{"compound": "cubic TiC", "system": "arsenic substitutional on titanium (AsTi), 1 in 16", "method": "PET-MAD-S 1.6 (machine-learned potential)", "substitution energy E_sub [eV]": 6.40}
{"compound": "CeTiGe", "space_group": "P4/nmm", "system": "(100) surface, 10.0 Å film", "method": "GGA-PBEsol", "surface formation energy [J/m^2]": 1.58}
{"compound": "Sn2Te3", "space_group": "R-3m", "system": "nanosheet, 3 layers", "method": "r2SCAN+rVV10", "remark": "doubtful", "cleaving energy [J/m^2]": 0.34}
{"compound": "CrGaSe3", "space_group": "Cmc21", "method": "r2SCAN+rVV10", "unit-cell edge length a [Å]": 3.774, "length of lattice vector b [Å]": 19.26, "unit-cell parameter c [Å]": 6.155, "crystal density [g/cc]": 5.324, "mean NN distance [Å]": 2.418, "avg. distance from Se to its 3 NNs [Å]": 2.492}
{"compound": "Y3PdAuAgIn3", "space_group": "P3", "system": "neutral yttrium vacancy (VY), 27-atom cell, from the pure elements", "method": "PET-OMAD-S (machine-learned potential)", "E_form [eV]": 3.10}
{"compound": "ZnReF6", "space_group": "R-3", "system": "Ag substituting for Zn, 1 in 4", "method": "r²SCAN", "remark": "doubtful", "substitution energy E_sub [eV]": 3.25}
{"compound": "MgLa2", "space_group": "P4/mmm", "method": "HSEsol", "electronic DOS in a window of about ±0.2 eV centered on the Fermi energy [states/eV per atom]": 0.969}
{"compound": "Ga7AlAs8", "space_group": "Fmm2", "system": "indium substitutional on gallium (InGa) (site 2 of 3), 1 in 14", "method": "r²SCAN", "unit-cell edge length a [Å]": 8.063, "length of lattice vector b [Å]": 16.10, "unit-cell parameter c [Å]": 11.38, "mean dopant–neighbour distance over the 4 closest atoms [Å]": 2.597, "per-atom volume change ΔV/V0 [%]": 1.452}
{"compound": "Pd8SnAs2", "space_group": "P-1", "method": "PET-MAD-S 1.6 (machine-learned potential)", "heat of formation [eV per atom]": -0.43}
{"compound": "TiAu3Zn2(110) slab", "space_group": "P4/mmm", "system": "10.8 Å film", "method": "DFT-LDA", "E_vac − EF [eV]": 4.85}
{"compound": "Sc2SbSe(100) slab", "space_group": "Pnma", "system": "16.9 Å film", "method": "GGA-PBEsol", "surface formation energy [J/m^2]": 1.30}
{"compound": "Y4Zr2As5P", "space_group": "Cm", "method": "MACE-MPA-0 (machine-learned potential)", "heat of formation [eV per atom]": -1.43}
{"compound": "mitrofanovite Pt3Te4", "system": "rhenium substitutional on platinum (RePt) (next to 3 Pt and 3 Te), 1 in 12", "method": "GGA-PBEsol", "electronic DOS in a window of about ±0.4 eV centered on the Fermi energy [states/eV per atom]": 0.377}
{"compound": "AuCu4Sn", "space_group": "F-43m", "system": "gallium substitutional on tin (GaSn), 1 in 4", "method": "HSE", "electronic DOS in a window of about ±0.4 eV centered on the Fermi energy [states/eV per atom]": 0.315}
{"compound": "Sc3IrGa3", "space_group": "C2/m", "method": "r2SCAN+D3(BJ)-ATM+SOC", "electronic DOS in a window of about ±0.4 eV centered on the Fermi energy [states/eV per atom]": 0.611}
{"compound": "Zn5S4Te", "space_group": "I-4", "system": "neutral hydrogen interstitial (H_i), 30-atom cell", "method": "GGA-PBEsol", "net spin magnetization integrated over the cell [μ_B]": 1, "max. atomic spin moment ms [μ_B]": 0.314}